DFT results

r2SCAN+rVV10 predicts that RbGa2Bi2 (space group I4/mmm) has a theoretical band gap with SOC of 0.00 eV. r2SCAN gives LiCu2Sn (space group P6_3/mmc) a theoretical band gap with SOC of 0.00 eV. r2SCAN gives Hf2Rh3Zn (space group P-3m1) a theoretical band gap with SOC of 0.00 eV. r2SCAN gives TaMoPt2 (space group Pmm2) a theoretical band gap with SOC of 0.00 eV. r2SCAN+U+rVV10 predicts that Cs2MoI6 (space group Fm-3m) has a theoretical band gap with SOC of 0.00 eV. HSE06 gives ZrTiAs2Te2 (space group Imm2) a theoretical band gap with SOC of 0.00 eV. r2SCAN predicts that Ca2Au3In4 (space group Pnma) has a theoretical band gap with SOC of 0.00 eV. r2SCAN predicts that Nb2V4W3 (space group P-3m1) has a theoretical band gap with SOC of 0.00 eV. HSE06 predicts that Rb4MnSbCl12 (space group P4/mmm) has a theoretical band gap with SOC of 1.01 eV. r2SCAN predicts that Bi2ScIrO8 (space group Cmmm) has a theoretical band gap with SOC of 0.00 eV. r2SCAN predicts that Pt5Cu (space group Cmmm) has a theoretical band gap with SOC of 0.00 eV. r2SCAN gives MgMnSb (space group Pnma) a theoretical band gap with SOC of 0.00 eV.